{"formula": "IrNb2Te6", "sg": "C2/m, no. 12", "xc": "r2SCAN+rVV10", "layer net moment [μB per formula unit]": 1.34, "layer thickness between outermost nuclei [Å]": 4.03, "layer spacing in the crystal [Å]": 6.43, "shortest contact between layers [Å]": 3.54}
{"formula": "AgBPt(10-11) surface", "sg": "R-3m, no. 166", "case": "Ag-terminated, with B beneath", "xc": "DFT-r2SCAN", "tensile surface stress averaged over directions [N/m]": 1.2}
{"formula": "GeTe2", "sg": "I-42d", "case": "neutral Te vacancy, Te-rich", "xc": "r2SCAN+rVV10", "formation energy [eV]": 1.15}
{"formula": "α-lanthanum metaborate", "case": "N_O, Wyckoff site 8f, x = 0.11, y = 0.11, z = 0.72", "xc": "DFT-HSE06", "transition level above valence band (0/-1) [eV]": 2.57, "transition level below conduction band (0/-1) [eV]": 4.83}
{"formula": "PSScSe3", "sg": "P-1, no. 2", "case": "Zr_Sc", "xc": "r2SCAN+rVV10 with HSE06 band edges", "remark": "further charges may be stable", "zero phonon line (hole capture at charge 0) [eV]": 1.42, "relaxation energy (hole capture at charge 0) [eV]": 0.14, "emission peak if radiative (hole capture at charge 0) [eV]": 1.28, "emission width at 300 K (hole capture at charge 0) [eV]": 0.20}
{"formula": "Al7GaN8", "sg": "Cm, no. 8", "case": "N_i", "xc": "r2SCAN with HSE06 band edges", "zero phonon line (hole capture at charge -1) [eV]": 2.74, "relaxation energy (hole capture at charge -1) [eV]": 0.99, "mean phonon energy (hole capture at charge -1) [meV]": 84, "lower bound on the Huang Rhys factor (hole capture at charge -1)": 11.8, "classical barrier to nonradiative capture (hole capture at charge -1) [eV]": 0.78, "emission peak if radiative (hole capture at charge -1) [eV]": 1.75}
{"formula": "BeTe", "sg": "F-43m", "case": "Li on Be's site", "xc": "r2SCAN with HSE06 band edges", "transition level above valence band (0/-1) [eV]": 0.13, "transition level below conduction band (0/-1) [eV]": 2.57}
{"formula": "diamond-cubic germanium", "sg": "Fd-3m, no. 227", "case": "arsenic diffusing interstitially, q=+1", "xc": "DFT-HSE06", "migration barrier (in all three dimensions) [eV]": 0.21}
{"formula": "Cu2Ga2S3Se(20-1) surface", "sg": "C2, no. 5", "case": "S-terminated, with Ga beneath, from the bulk band edges", "xc": "DFT-r2SCAN", "ionization potential [eV]": 5.35}
{"formula": "Cd7MgO8", "sg": "P3m1, no. 156", "case": "Cd_i", "xc": "DFT-HSE06", "remark": "further charges may be stable", "transition level above valence band (+2/+1) [eV]": 1.38, "transition level below conduction band (+2/+1) [eV]": 0.08, "transition level above valence band (+1/0) [eV]": 1.44, "transition level below conduction band (+1/0) [eV]": 0.02}
{"formula": "shcherbinaite (vanadium(V) oxide)", "case": "C_O, position 2a, x/a = 0.25, y/b = 0.25, z/c = 1.01", "xc": "r2SCAN+rVV10 with HSE06 band edges", "remark": "further charges may be stable", "emission width at 300 K (hole capture at charge +3) [eV]": 0.59}
{"formula": "CaAl4S7", "sg": "Pmn21", "case": "S vacancy, site 4b at 0.12 0.31 0.31, in the growth that favours it most", "xc": "r2SCAN with HSE06 band edges", "remark": "further charges may be stable", "formation energy with Fermi level at valence band top (charge +2) [eV]": -2.16, "formation energy with Fermi level at valence band top (charge +1) [eV]": -0.15, "formation energy with Fermi level at valence band top (charge 0) [eV]": 1.16, "formation energy with Fermi level at valence band top (charge -1) [eV]": 5.14, "formation energy with Fermi level at valence band top (charge -2) [eV]": 9.18}